rev-vdW-DF2 predicts that the reaction Si2H6* → 2 SiH3* on Ni/Si-terminated NiSi(111) precovered with 2.6 Si per nm² (1.16 nm² cell) (remark: this method missed its lab check on clean surfaces' barriers; it binds differently on the clean surface) has a TS energy shift, covered minus clean surface, gas-referenced of 0.20 eV. ωB97M-V//ωB97X-D3(BJ) gives the gas-phase dissociation Si(allyl)(OMe)3⁺ (rearranged) → Si(OMe)3 + allyl⁺ (remark: not checked against measurements) a fragmentation energy at 0 K of 3.27 eV.